Computed values

[AM05] InSbTe3, sheet (remark: doubtful): electron affinity = 4.41 eV
[DFT (PBE)] Li4BaPrCr8 intermetallic (space group Ima2, orthorhombic): lattice constant a = 9.392 Å, lattice constant b = 17.83 Å, lattice constant c = 5.778 Å
[DFT (PBE)] ordered Ga0.2Sc0.8N (space group I4/m, tetragonal): calculated band gap = 0.58 eV
[PET-OMat-S (machine-learned potential)] MnNi3Al2 intermetallic (space group P4/mmm, tetragonal), uniaxial strain ε = -1.5% along [100]: energy relative to the unstrained cell = 0.290 meV/atom, uniaxial stress, positive in tension = -0.590 GPa